Crystal & Space group & Case & Functional & Remark & Binding energy E$_b$ (positive values indicate an attractive interaction) [eV] \\
\hline
Cu & Fm$\bar{3}$m, No. 225 & W_Cu + N_i defect complex, 108-site cell, d$_{pair}$ = 4.10 Å, 1 host neighbor in common, CN(N–Cu) = 6 & r²SCAN & not checked against measurements & 0.054 \\